Simulation summary

Mo monomer at a close-packed step on Nb(110) / RPBE (remark: the adatom is metastable, as it's lower once it enters or rearranges the surface; the slab's magnetism may be an artefact) / energy at the step's foot relative to the terrace: -1.019 eV
isolated Sb adatom at the A step of stepped Hf(0001) (square microfacet) / RPBE (remark: the slab's magnetism may be an artefact) / energy at the step's foot relative to the terrace: -0.554 eV